{"compound": "diffusion of the interstitial F along the (101) twin boundary in MnP-type NiSi", "method": "r2SCAN meta-GGA", "remark": "not checked against measurements; some host atoms leave their sites in the lowest form", "segregation energy of the defect from the NiSi lattice interior (negative = trapped at the boundary) [eV]": -2.46}